Calculated properties

r2SCAN run on Sc3ZnO (Cmcm) finished: net moment = 0.00 μB/atom
r2SCAN run on G-phase Hf6Co7Al16 finished: net moment = 0.22 μB/atom
r2SCAN run on Ba3Nb4O12 (Im-3m) finished: net moment = 0.00 μB/atom
PBEsol run on GaSbO4 (Cmmm) finished: net moment = 0.00 μB/atom